We ran HISS on near-interfacial O_i defect in an a-HfO2/a-In3GaZn2O8 stack (site in a-In3GaZn2O8 at 5.4 Å from interface no. 2, bound to 2 O in the +2 state and to 2 In plus 1 Zn in the -2 state) (remark: one site in one model; shallow levels aren't counted; includes a wider rearrangement of the stack; the defect moves or rebonds away from this site; its depth differs with its charge) and found that its equilibrium charge state for EF = E_VBM of a-In3GaZn2O8 is 2 e and its defect charge state with the Fermi level at the conduction band edge of amorphous In3GaZn2O8 is -2 e.

We ran HSE06 on r²SCAN geometries on an O atom (bonded to 2 Ga and 1 Zn; 2.70 Å from the defect) at an O vacancy with one H 3.9 Å away (charge -1; as H on metal; the missing O was bonded to 3 Ga; the metals nearest to the vacant site are Ga at 1.3 Å, Ga at 1.5 Å, Zn at 1.8 Å, Zn at 3.2 Å and Zn at 3.3 Å) in amorphous Ga-Zn oxide (Ga:Zn = 1:1) (remark: such values missed their lab check; a learned potential made the glass; metals trap two of the electrons) and found that its ¹⁷O C_Q is 3.01 MHz.

We ran TASK on near-interfacial O_i defect in an a-Al2O3/a-InGa3Zn2O8 stack (d = 5.8 Å from interface 1 into the a-InGa3Zn2O8, bonded to 1 O (charge +2), bonded to 1 Ga, 2 In and 1 Zn (charge -2)) (remark: one site in one model; shallow levels aren't counted; the defect moves or rebonds away from this site; its depth differs with its charge) and found that its equilibrium charge state for EF = E_VBM of a-InGa3Zn2O8 is 2 e and its defect charge state with the Fermi level at the conduction band edge of amorphous InGa3Zn2O8 is -2 e.

When N on O's site in MgO [Fm-3m] (net spin 1 μB at charge 0 and 0 μB at charge -1) is calculated with r2SCAN, the generalised configuration coordinate offset ΔQ between the 0 and -1 charge states is 1.30 amu^½ Å and the largest single-atom relaxation between charge states 0 and -1 is 0.09 angstrom.

We ran r²SCAN with half a core hole on the O atom (of those within 4 Å) whose 1s level changes most at an O vacancy (charge 0) in In-Ga-O in the amorphous phase (In:Ga at. ratio 2:1) (remark: such values missed their lab check; a learned potential made the glass; some sites may ionize in a larger cell; some sites aren't minima in HSE06; some sites include a lasting rearrangement of the glass) and found that its site-averaged O K-edge onset shift ΔE_onset for O bonded to 3 In and 1 Ga (8 sites, relative to the same atom in the defect-free cell) is -0.46 eV, its shift of the O K-edge absorption onset relative to the same atom without the defect, mean over the 3 sites bonded to 4 In is -0.35 eV, its site-averaged O K-edge onset shift ΔE_onset for O bonded to 1 In and 2 Ga (5 sites, relative to the same atom in the defect-free cell) is 0.07 eV, its O K-edge absorption centroid shift relative to the same atom without the defect, averaged over 29 sites is -0.17 eV, its O K-edge XANES centroid shift vs. the same atom without the defect (min of 29 sites) is -0.49 eV and its O K-edge XANES centroid shift vs. the same atom without the defect (max of 29 sites) is 0.24 eV.

We ran r²SCAN ΔSCF on a W atom (bonded to 12 W at 2.61 to 3.30 Å; 3.4 Å from the defect's centre; 1.5 Å into the electrode from the electrode's outer plane that the polarization points towards) at Al on W's site (0.6 Å outside the electrode's outer plane that the polarization points towards) in a stack of orthorhombic-phase Hf0.5Zr0.5O2 layer contacted on both sides by W(001), with oxygen added at 6.0 atoms nm⁻² (remark: atoms' shifts narrowly missed their lab check; one small model of the interface; the stack has a lower, rebuilt form) and found that its W 4f core-level shift (CLS) referenced to the same atom in the defect-free cell is 0.08 eV.

When the metathesis reaction RhCl3 + GeH4 → RhHCl2 + GeH3Cl in the gas phase is calculated with ωB97X-D3(BJ) (remark: a ground state's spin is unsure), the molar entropy of the transition structure for elementary step 1 of 2 on the singlet PES relative to the separated reactants (298 K, 1 bar) is -149.9 J/(mol K) and the zero-point part of the activation enthalpy with respect to the separated reactants in step 1 of the 2-step singlet mechanism is 8.2 kJ/mol.

When diffusion of the O self-interstitial along the (01-12) twin boundary in corundum Al2O3 (charge 0) is calculated with PBEsol (remark: the same calculation in r2SCAN missed its lab check), the migration energy barrier in the [2-1-10] direction is 1.59 eV, the migration energy barrier in the [01-1-1] direction is 0.54 eV, the lowest-direction migration energy relative to bulk is -0.56 eV and the migration barrier in the easiest direction minus the bulk's, plus the segregation energy is -1.32 eV.

When the reaction SiH3N(CH3)2* → N(CH3)2* + SiH3* on Si-terminated C54-TiSi2(111) precovered with 17.6 Ti per nm² (1.36 nm² cell) is calculated with RPBE//rev-vdW-DF2 (remark: the program warned about an electronic state; an adsorbed state may be short-lived; it may split as it lands), the activation barrier relative to the adsorbed reactant is 0.17 eV.

When a nearest-neighbor F_{N}–As_{N} pair in α-GaN (total spin moment of 0 μB in the +2 charge state and 1 μB in the +1 charge state, with a metastable structure in the +2 charge state) is calculated with DD-r²SCAN (remark: one charge is never the lowest (negative U); one vibration describes it poorly; from an extrapolated curve; such values missed their lab check), the mean number of phonons emitted (Huang–Rhys factor) on relaxing in charge state +1 from the charge +2 geometry is 46.

When hexagonal MoS2 (2H, P63/mmc) with 12.5% Zr occupancy of the Mo site (2.3×10²¹ Zr atoms/cm³) (bulk layered structure, periodically repeated neutral impurities, r2SCAN+rVV10 lattice of the pure host, spin-orbit coupling not included) is calculated with TASK on r²SCAN+rVV10 geometries (remark: not checked against measurements), the εv − εF for the undoped host with a jellium background at matched hole concentration is 0.913 eV.

We ran RPBE//rev-vdW-DF2 on atomic H adsorbed on Ru(0001) precovered with 23.6 B per nm² (1.02 nm² cell) (remark: the same calculation in rev-vdW-DF2 missed its lab check on clean surfaces; the layer has a lower arrangement that the search missed; the search may have missed a lower arrangement of the layer) and found that its H2(g)-referenced formation energy is -0.48 eV and its ΔE_ads relative to the clean surface (positive = weaker adsorption) is -0.01 eV.

We ran HSE06 on r²SCAN geometries on an O atom (bonded to 3 In; 2.88 Å from the defect) at interstitial H (charge -1; as H on metal; nearest metals In at 1.9 Å, In at 2.1 Å, Ga at 2.3 Å, Ga at 2.6 Å and In at 2.8 Å) in amorphous 10:1:1 indium-gallium-zinc oxide (remark: such values missed their lab check; a learned potential made the glass; usually not the lowest form at this charge) and found that its ¹⁷O C_Q is 5.04 MHz.

We ran a mean-field microkinetic model on optB88-vdW//rev-vdW-DF2 (worse than guessing on published processes) on thermal ALD of MoSi2 on Mo/Si-terminated tetragonal MoSi2(110) from MoCl4, then SiH3N(CH3)2 (doses: 10 Pa for 2 s then 100 Pa for 10 s, with 5 s purges) (remark: this model missed its lab check; saturation is unsure, as dense layers rebuild the surface; no growth of MoSi2; that may be false, as this functional puts deposition too far uphill) and found that its net areal density of Mo atoms added per cycle at 100 °C is 0.00 atoms/nm² and its net areal density of Si atoms added per cycle at 100 °C is 0.0054 atoms/nm².

When an In atom (with a share of the trapped electrons; neighbours O at 2.19, 2.25, 2.25, 2.31 and 2.32 Å; nearest metal In at 2.85 Å; 3.73 Å from the defect) at an O vacancy holding one H (charge -1; as H on metal; the missing O was bonded to 1 In and 2 Ga; nearest metals Ga at 1.9 Å, Ga at 2.0 Å, In at 2.3 Å, In at 3.0 Å and Zn at 3.5 Å) in amorphous In-Ga-Zn oxide (In:Ga:Zn = 2:1:1) is calculated with HSE06 on r²SCAN geometries (remark: such values missed their lab check, which had only other elements; a learned potential made the glass; it may ionize in a larger cell; metals trap two of the electrons, and in HSE06 such forms are almost never as stable as charge +1), the QCC C_Q for In-115 is -225 MHz and the ηQ is 0.33.

When the gas-phase protolysis RhCl(PF3)2 + (CH3)3CNH2 → Rh((CH3)3CNH)(PF3)2 + HCl is calculated with PBE0-D3(BJ)//ωB97X-D3(BJ) (remark: the same calculation in ωB97M-V missed its lab check on transition metals' reaction enthalpies), the enthalpy of reaction at 298 K is 66.0 kJ/mol.

We ran PBEsol on Cl-for-Ni substitution at the Si-terminated NiSi2(111) ∥ N-terminated TiN(111) CSL interface (one impurity atom per 0.88 nm², near-coincidence match of 7:12 surface cells, in-plane rotation 10.9°, misfit accommodated by straining TiN -2.8% and -2.8%) (remark: not checked against measurements; an idealized interface, with no sites tried inside the TiN) and found that its solute segregation energy to the energetically preferred site from a substitutional site in bulk NiSi2 (negative if bound) is -3.65 eV.

We ran rev-vdW-DF2//r²SCAN+rVV10 on the reaction Si3H8(g) + H* → Si2H5* + SiH4(g) (exchange with a surface group; the molecule's Si atom gives one of its own H atoms to the leaving group, and takes the surface's) at a surface Sn atom next to Ge on H/Ge(001)-(2×1) (2.56 nm² simulation cell) (remark: not checked against measurements; a lower path may exist) and found that its activation barrier from the adsorbed state is 1.63 eV, its transition state energy with respect to the isolated reactants is 1.19 eV, its activation energy of the reverse reaction starting from the adsorbed products is 1.95 eV and its ΔE‡_overall, largest rise from any state to a subsequent one, desorption step included is 1.63 eV.

When a Si dangling bond (backed by two N and one O) with B in place of the Si (charge 0; 4.0 Å into the amorphous Si4O5N2 from the interface; nearest its centre are B at 0.0 Å, O at 1.4 Å and N at 1.5 Å) in a stack of Si4O5N2 on Si(001) is calculated with PBEsol on HSE06 geometries (remark: atoms' shifts narrowly missed their lab check; one small model of the interface), the defect-induced O 1s BE shift in the initial-state approximation (one atom, 3.8 Å from the defect center) is 0.04 eV, the defect-induced O 1s BE shift in the initial-state approximation (one atom, 3.9 Å from the defect center) is 0.02 eV and the defect-induced O 1s BE shift in the initial-state approximation (one atom, 4.0 Å from the defect center) is 0.01 eV.

When a Ga atom (bonded to 4 O; 2.85 Å from the defect) at an O vacancy holding one H (charge +1; as H on metal; the missing O was bonded to 3 Ga; nearest metals Ga at 1.8 Å, Ga at 2.1 Å, Ga at 2.9 Å, Ga at 3.1 Å and Ga at 3.7 Å) in Ga-Zn-O in the amorphous phase (Ga:Zn at. ratio 5:1) is calculated with r2SCAN (remark: not checked against measurements; a learned potential made the glass; includes a lasting rearrangement of the glass; without the cell's charged background, about 0.2 eV higher per unit of positive charge; with the core hole its sign may differ), the initial-state gallium 1s core-electron binding energy minus its mean value in the film without defects is 0.26 eV and the Ga 1s binding energy shift in the initial-state approximation, relative to the same atom without the defect is 0.57 eV.

When a Cl_{i} center in monoclinic ZrO2 [P2_1/c, no. 14] (chemical potentials referenced to the elemental phases) is calculated with HSE06 (remark: a lower state may be missing; not checked against measurements), the formation energy (charge +3, Fermi level at VBM) is -0.13 eV.

We ran r²SCAN ΔSCF on r²SCAN+rVV10 geometries on a C atom (in CHF2; bonded to H and 2 F, and to C of the surface) of reacted CF2 (turned into CHF2 (with H from the slab, on C)) on low-cristobalite SiO2(101) with surface Si–CH3 species at an areal density of 4.9 nm⁻² (0.61 nm⁻² coverage) (remark: not checked against measurements; other products may be lower) and found that its ΔBE(C 1s) vs. gas-phase CF2 (reference C bonded to 2 F) is -3.61 eV, its initial-state contribution to the C 1s core-level shift relative to C bonded to 2 F in gas-phase CF2 is -1.44 eV and its final-state contribution to the C 1s core-level shift relative to C bonded to 2 F in gas-phase CF2 is -2.17 eV.

We ran HSE06 on r²SCAN geometries on an O atom (bonded to 4 Zn; 2.73 Å from the defect) at an O vacancy holding two H (charge 0; as two H on metals; the missing O was bonded to 4 Zn; nearest metals Zn at 1.7 Å, Zn at 2.0 Å, Zn at 2.1 Å, Zn at 2.6 Å and In at 3.1 Å) in In-Zn-O in the amorphous phase (In:Zn at. ratio 1:5) (remark: such values missed their lab check; a learned potential made the glass) and found that its ¹⁷O C_Q is 4.55 MHz.

We ran rev-vdW-DF2 on tris(dimethylamino)silane adsorbed on the clean copper(100) surface (molecularly adsorbed at 0.99 per nm²) (remark: the same calculation in r2SCAN+rVV10 missed its lab check) and found that its binding energy to the surface (negative if bound) is -1.00 eV.

We ran transition-state theory on rev-vdW-DF2//r²SCAN+rVV10 on the etch step (*N)SiF3 + FNO(g) → *N(NO) + SiF4(g) (FNO breaking the last Si-N back bond; once the site has reacted with 2 HF) on β-Si3N4(0001) surface with 6.0 NH2 groups and 6.0 NH groups per nm² (lateral cell size: 1.50 nm²) (remark: r2SCAN+rVV10 missed its lab check on barriers; a lower path may exist) and found that its log10 reaction rate (s⁻¹ per free site, from gas, 1 Torr, 25 °C) is 0.4, its log10 reaction rate (s⁻¹ per free site, from gas, 1 Torr, 250 °C) is 0.4, its log10 reaction rate (s⁻¹ per free site, from gas, 1 Torr, 600 °C) is 0.6, its log10 of the forward rate constant (s⁻¹) at 25 °C, starting from the adsorbed reactant is 2.7, its log10 of the forward rate constant (s⁻¹) at 250 °C, starting from the adsorbed reactant is 6.5 and its log10 of the forward rate constant (s⁻¹) at 600 °C, starting from the adsorbed reactant is 8.5.

When a nearest-neighbor N_{As}–Ga_{As} pair in cubic GaAs (charge -1, Cs symmetry, local vibrational mode: the highest of 3) is calculated with RPBE at r²SCAN's lattice (remark: the cell may be too small), the harmonic vibrational frequency (64-site supercell, single k-point) is 484 cm^-1.

We ran BEEF-vdW on rescaled rev-vdW-DF2 geometries on subsurface interstitial N under the ferromagnetic Co(0001) surface (the most weakly bound atom of an adsorbed layer of 10.5 N atoms/nm² (5 per cell), with the others left on the surface, most stable site up to 2.15 Å deep) (remark: the same calculation in rev-vdW-DF2 missed its lab check on pure metals; metastable, as a structure with another adatom moved lies lower) and found that its energy relative to the N adatom is -0.11 eV.

We ran r2SCAN on diffusion of the pair of substitutional Zn and a vacancy on Ru sites along the Σ5 (310)[001] symmetric tilt grain boundary in CsCl-type RuAl (remark: not checked against measurements) and found that its segregation energy referenced to the identical defect in bulk RuAl (negative values favor segregation) is -1.37 eV.

We ran PBEsol on cubic Al3Sc [Pm-3m, no. 221] (L12, (110)[1-10] shear, remaining stress components relaxed to zero) (remark: not checked against measurements) and found that its engineering shear strain at peak shear stress is 18.6 %.

When the etch step (*Sb)2(*SbH)GaCl → the surface without it + GaCl(g) (GaCl leaving; once the site has reacted with 1 HCl) on unpassivated GaSb(110) surface (in-plane supercell area: 1.58 nm2) is calculated with r²SCAN+rVV10 (remark: it's only for a move to another site; the saddle may be that of another motion), the ΔZPE‡ is -0.04 eV.

When the etch step (*Ge)SiI3 + I(g) → *Ge• + SiI4(g) (I• breaking the last Si-Ge back bond, from the Si side) on Ge(111) with one H on each top Ge atom (in-plane supercell area: 1.25 nm2) is calculated with r²SCAN+rVV10, the difference in zero-point energy between the transition state and the adsorbed state (TS minus adsorbed) is -0.01 eV.

We ran ωB97M-V//ωB97X-D3(BJ) on gaseous VO (name: vanadium monoxide) and found that its AEA is 1.14 eV.